Crystal  Space group  Functional  Remark  Energy of mixing from SiO2 and TiO2 in the P3221 structure [meV/atom]
monoclinic TiSi2O6  C2  DFT-HSE06  doubtful: it includes the strain energy of another functional's geometry  7.643